First-principles data

Compound	Symmetry	Theory	Density of states N(E) averaged over approximately E_F ± 0.4 eV [states/eV per atom]
TaW3Mo4Ru4Pt4	Immm	DFT-r2SCAN	0.587